Calculations on SiBrCl* dissociation to SiBr* and Cl* on C54-phase TiSi2(131) with mixed Si/Ti termination (indexed with a < b < c) with rev-vdW-DF2 yield a Cl-Si bond length in the transition state (breaking bond) of 2.52 angstrom, a magnitude of the imaginary vibrational wavenumber at the saddle point, slab kept rigid of 37 cm^-1, a q_Bader(ads) at the TS of -0.84 e and a zero-point energy correction to the forward activation energy of 0.00 eV.